Simulation summary

Compound & Case & Functional & Remark & Mean nearest-neighbor distance of Te [Å] & Displacement of Te from the lattice site [Å] & Mean nearest-neighbor distance of the replaced atom in the undoped host [Å] \\
\hline
Te-doped BP (F-43m, 6.25% of P sites substituted, 2.7×10²¹ cm⁻³) & periodic array of neutral dopants, at the undoped r2SCAN lattice, site symmetry -43m & r2SCAN & not checked against measurements & 2.178 & 0.00 & 1.964 \\